Calculated properties

Q: What does DFT-PBE give for tetragonal HfTa2Fe (P4/mmm)?
A: The magnetic moment is 0.14 μB per atom.